First-principles data

r2SCAN gives scheelite-type WBaO₄ a second-order elastic constant C44 of 28.37 GPa, a ν (Hill average) of 0.318, a polycrystalline longitudinal sound velocity of 3.942 km s⁻¹, a transverse elastic wave velocity in the polycrystal of 2.035 km s⁻¹ and a ΘD (elastic) of 264.6 K.

MACE-MPA-0 (machine-learned potential) gives ZrTi₂WC₄ in R3m a second-order elastic constant C44 of 210.8 GPa, a ν (Hill average) of 0.241, a polycrystalline longitudinal sound velocity of 8.102 km s⁻¹, a transverse elastic wave velocity in the polycrystal of 4.731 km s⁻¹ and a ΘD (elastic) of 704.1 K.

MACE-MPA-0+D3(BJ) (machine-learned potential) predicts that MgCdZn3Te5 in R3m has a second-order elastic constant C44 of 12.51 GPa, a ν (Hill average) of 0.353, a polycrystalline longitudinal sound velocity of 3.602 km s⁻¹, a transverse elastic wave velocity in the polycrystal of 1.716 km s⁻¹ and a ΘD (elastic) of 183.4 K.

PET-OMAD-S (machine-learned potential) gives HfTi₂CN₂ in I4/mmm a second-order elastic constant C44 of 135.3 GPa, a ν (Hill average) of 0.232, a polycrystalline longitudinal sound velocity of 7.554 km s⁻¹, a transverse elastic wave velocity in the polycrystal of 4.463 km s⁻¹ and a ΘD (elastic) of 675.4 K.

PET-MAD-S 1.6 (machine-learned potential) predicts that ZnPt₄La in P6̄m2 has a second-order elastic constant C44 of 36.45 GPa, a ν (Hill average) of 0.354, a polycrystalline longitudinal sound velocity of 4.011 km s⁻¹, a transverse elastic wave velocity in the polycrystal of 1.907 km s⁻¹ and a ΘD (elastic) of 241.6 K.

PET-OMAD-S (machine-learned potential) gives V₂LaSi₂C in P4/mmm a second-order elastic constant C44 of 92.18 GPa, a ν (Hill average) of 0.240, a polycrystalline longitudinal sound velocity of 6.789 km s⁻¹, a transverse elastic wave velocity in the polycrystal of 3.973 km s⁻¹ and a ΘD (elastic) of 532.1 K.

SevenNet-0 (machine-learned potential) predicts that PtSrGe₂Si in I4mm has a second-order elastic constant C44 of 18.51 GPa, a ν (Hill average) of 0.409, a polycrystalline longitudinal sound velocity of 3.858 km s⁻¹, a transverse elastic wave velocity in the polycrystal of 1.512 km s⁻¹ and a ΘD (elastic) of 186.9 K.

PET-OMAD-S (machine-learned potential) gives KLiS in P4/nmm a second-order elastic constant C44 of 16.11 GPa, a highest Gamma-point phonon wavenumber of the calculated cell of 403.9 cm-1, a ν (Hill average) of 0.242, a polycrystalline longitudinal sound velocity of 5.079 km s⁻¹, a transverse elastic wave velocity in the polycrystal of 2.964 km s⁻¹ and a ΘD (elastic) of 354.9 K.

SevenNet-l3i5 (machine-learned potential) predicts that YRu2B2 in I4/mmm has a second-order elastic constant C44 of 29.71 GPa, a ν (Hill average) of 0.295, a polycrystalline longitudinal sound velocity of 4.724 km s⁻¹, a transverse elastic wave velocity in the polycrystal of 2.545 km s⁻¹ and a ΘD (elastic) of 349.0 K.

PET-OMat-S (machine-learned potential) predicts that Zn7S4Te3 in R3m has a second-order elastic constant C44 of 22.61 GPa, a ν (Hill average) of 0.289, a polycrystalline longitudinal sound velocity of 4.287 km s⁻¹, a transverse elastic wave velocity in the polycrystal of 2.336 km s⁻¹ and a ΘD (elastic) of 268.9 K.

PBEsol predicts that NaPbIrH6 in P3m1 has a second-order elastic constant C44 of 0.14 GPa.

PBEsol gives MoCaN₂ in P6₃/mmc a second-order elastic constant C44 of 168.5 GPa, a ν (Hill average) of 0.221, a polycrystalline longitudinal sound velocity of 8.567 km s⁻¹, a transverse elastic wave velocity in the polycrystal of 5.125 km s⁻¹ and a ΘD (elastic) of 759.3 K.

PET-OMat-S (machine-learned potential) gives YScPt4Al2 in P-6m2 a second-order elastic constant C44 of 45.78 GPa, a ν (Hill average) of 0.337, a polycrystalline longitudinal sound velocity of 4.247 km s⁻¹, a transverse elastic wave velocity in the polycrystal of 2.104 km s⁻¹ and a ΘD (elastic) of 267.6 K.

EAM (force field) predicts that Pt2Fe7 in P-31m (remark: doubtful: the cell is unstable against strain in DFT) has a second-order elastic constant C44 of 33.10 GPa, a ν (Hill average) of 0.395, a polycrystalline longitudinal sound velocity of 3.958 km s⁻¹, a transverse elastic wave velocity in the polycrystal of 1.649 km s⁻¹ and a ΘD (elastic) of 243.2 K.

SevenNet-l3i5 (machine-learned potential) predicts that ZrBaN₂O₈ in P3̄m1 has a second-order elastic constant C44 of 49.47 GPa, a ν (Hill average) of 0.276, a polycrystalline longitudinal sound velocity of 6.313 km s⁻¹, a transverse elastic wave velocity in the polycrystal of 3.514 km s⁻¹ and a ΘD (elastic) of 487.3 K.

PBEsol predicts that Ti4S7Te in R3m has a second-order elastic constant C44 of 30.53 GPa, a ν (Hill average) of 0.276, a polycrystalline longitudinal sound velocity of 4.729 km s⁻¹, a transverse elastic wave velocity in the polycrystal of 2.632 km s⁻¹ and a ΘD (elastic) of 324.4 K.

SevenNet-l3i5 (machine-learned potential) gives IrLu₂MgO₆ in R3̄ a second-order elastic constant C44 of 39.92 GPa, a ν (Hill average) of 0.311, a polycrystalline longitudinal sound velocity of 4.426 km s⁻¹, a transverse elastic wave velocity in the polycrystal of 2.316 km s⁻¹ and a ΘD (elastic) of 336.2 K.

HSEsol predicts that Na2CuNbS4 in I-42m has a second-order elastic constant C44 of -2.90 GPa.

MACE-MPA-0+D3(BJ) (machine-learned potential) gives Bi₂S₂Se in R3m a second-order elastic constant C44 of 20.85 GPa and a ν (Hill average) of 0.303.

PET-OMAD-S (machine-learned potential) gives Pb₅S₂Se₃ in I4/mmm a second-order elastic constant C44 of 10.23 GPa, a ν (Hill average) of 0.300, a polycrystalline longitudinal sound velocity of 3.135 km s⁻¹, a transverse elastic wave velocity in the polycrystal of 1.674 km s⁻¹ and a ΘD (elastic) of 184.7 K.

PBEsol predicts that Pb₂Cd₃MgO₈ in R3̄m has a second-order elastic constant C44 of 28.43 GPa, a ν (Hill average) of 0.384, a polycrystalline longitudinal sound velocity of 4.697 km s⁻¹, a transverse elastic wave velocity in the polycrystal of 2.042 km s⁻¹ and a ΘD (elastic) of 285.5 K.

PET-OMat-S (machine-learned potential) gives PbIn₂CaI₆ in R3 a second-order elastic constant C44 of 5.55 GPa, a highest Gamma-point phonon wavenumber of the calculated cell of 144.4 cm-1, a ν (Hill average) of 0.375, a polycrystalline longitudinal sound velocity of 2.129 km s⁻¹, a transverse elastic wave velocity in the polycrystal of 0.953 km s⁻¹ and a ΘD (elastic) of 89.23 K.

PET-MAD-S 1.6+D3(BJ) (machine-learned potential) predicts that Zn₂CdMgO₄ in P4̄2m has a second-order elastic constant C44 of 52.96 GPa, a ν (Hill average) of 0.387, a polycrystalline longitudinal sound velocity of 5.686 km s⁻¹, a transverse elastic wave velocity in the polycrystal of 2.442 km s⁻¹ and a ΘD (elastic) of 352.6 K.

PET-OMat-S (machine-learned potential) predicts that AlGaPSb in P3m1 has a second-order elastic constant C44 of 23.99 GPa, a ν (Hill average) of 0.272, an empirically estimated Vickers hardness of 4.714 GPa, a polycrystalline longitudinal sound velocity of 4.918 km s⁻¹, a transverse elastic wave velocity in the polycrystal of 2.752 km s⁻¹ and a ΘD (elastic) of 311.4 K.